DFT results

Sc5AuAl4 (P4/mmm, no. 123) by GGA-PBEsol => bulk modulus B0 87 GPa
RuBiPb (Fdd2, no. 43) by PET-MAD-S 1.6 (machine-learned potential) => bulk modulus B0 81 GPa
Rh3Sn (P63/mmc, no. 194), neutral tin on the rhodium site (SnRh), simulation box of 24 atoms by GGA-PBEsol => density of states within about 0.4 eV of the Fermi energy 0.804 states/eV per atom
Mg6Pd5Sn (Immm) by PET-OMAD-S (machine-learned potential) (remark: doubtful: it relaxed to a cell whose proportions differ from the given one's by over 8%) => bulk modulus B0 89 GPa